Q: What does rev-vdW-DF2 give for the reaction CoCp(CO)2* + H* → Co(CO)2* + CpH* on Si-terminated CoSi2(111) precovered with 8.1 H per nm² (slab cell with a surface area of 1.49 nm²) (remark: the layer has a lower arrangement that the search missed; the saddle has no imaginary mode on a rigid slab; a lower path, on which other bonds change too, may exist; the barrier may be too low, as DFT didn't follow the whole path; a lower path may have been missed; DFT didn't follow the whole path)?
A: The dTS(Co-C), breaking bond is 2.28 Å, the C–H distance in the transition state, forming bond is 1.10 Å, the net Bader charge of the adsorbate at the transition state is -1.19 e and the ΔZPE‡ (forward) is 0.08 eV.